Computed values

Tantalum at the silicon position in β-Si3N4 (charge 0, spin 1/2, about Cs symmetry, nucleus: N with 2 Si at 1.72 Å and 1 Ta at 2.01 Å, 2.01 Å from the atom with the most spin) was studied in HSE06 hybrid DFT, where its a_iso(¹⁴N) equals -1.51 MHz, its axial part b of the ¹⁴N hyperfine interaction (A∥ = a_iso + 2b) equals 2.12 MHz, its ¹⁴N nuclear quadrupole coupling constant equals -1.66 MHz, its quadrupole asymmetry parameter equals 0.85, its Voronoi spin population of the atom equals 0.050 electrons and its p-projected spin magnetization within the atom's PAW sphere equals 0.019 electrons.